{"compound": "Ru-Ni-Cu compound RuNi₂Cu", "space_group": "R3m, no. 160", "method": "MACE-MPA-0 (machine-learned potential)", "volume per atom [Å³/atom]": 12.1}
{"compound": "CuAu-ordered InGaP₂", "method": "r²SCAN+rVV10+SOC", "lowest ω_opt(Γ) (< 0 if imaginary) [cm^-1]": 83.46}
{"compound": "L10 TiGa", "method": "DFT (PBEsol)", "remark": "without LO-TO splitting", "top zone-centre optical mode [cm^-1]": 273}
{"compound": "Mn-Fe-Co compound MnFe₂Co", "space_group": "C2/m, no. 12", "system": "[100] axis strained uniaxially by -1.2%", "method": "SevenNet-0 (machine-learned potential)", "remark": "doubtful: it relaxed to a cell whose proportions differ from the given one's by over 8%", "total energy per atom referenced to zero strain [meV/atom]": 2.090, "σ_uniaxial (tensile > 0) [GPa]": -2.277}
{"compound": "BaGaBO3Cl2", "space_group": "P63/m", "method": "DFT (PBEsol)", "remark": "doubtful", "directionally averaged hole effective mass (harmonic mean) [mₑ]": 1.231}
{"compound": "Ga₄SbN₃", "space_group": "P4̄3m, no. 215", "method": "PET-OMAD-S (machine-learned potential)", "volume per atom [Å³/atom]": 15.0}
{"compound": "Hf-Ta-Mo compound HfTaMo₂", "space_group": "P4/mmm, no. 123", "method": "PET-OMAD-S (machine-learned potential)", "ΔH_f [eV per atom]": -0.07}
{"compound": "magnesium mercury fluoride (MgHgF₄)", "space_group": "Cmmm, no. 65", "system": "(100) biaxial strain, ε = +0.8%", "method": "r2SCAN meta-GGA", "theoretical smallest valence-to-conduction band gap at the same k-point [eV]": 2.861}